First-principles data

Calculations on the reaction O-[C4H12NSi]* + MoO2Cl2 → O-MoOCl2(O[C4H12NSi])* at a full inhibitor layer of bis(dimethylamino)dimethylsilane (bound by SiMe2(NMe2)2 + H* → SiC4H12N* + C2H7N; 1.7 per nm²) on a-HfO2 slab with 6.7 surface OH per nm² (10 Pa gas pressure, 1.19 nm² cell) with transition-state theory on rev-vdW-DF2//r2SCAN+rVV10 (remark: not checked against measurements; an unconfirmed saddle; one patch of a glass that a learned potential made; the product can fall back, so it assumes a further step that takes 1 s; with estimated vibrations) yield a log10 of the net rate per site in s⁻¹ at 250 °C, ignoring competing reactions of -10.6, a log10 of the net rate per site in s⁻¹ at 400 °C, ignoring competing reactions of -8.5 and a log10 of the net rate per site in s⁻¹ at 550 °C, ignoring competing reactions of -8.9. Calculations on the reaction C4H11O3Si* → C4H9* + H2O3Si* at a full inhibitor layer of butyltrihydroxysilane (bound by Si(nBu)(OH)3 → SiC4H11O3* + ½ H2; 5.4 per nm²) on bare Cu(111) (1.48 nm² cell) with rev-vdW-DF2//r2SCAN+rVV10 (remark: r2SCAN+rVV10 missed its lab check on layers' densities and losses; the reference surface relaxed to a lower form) yield an E_a of 2.89 eV.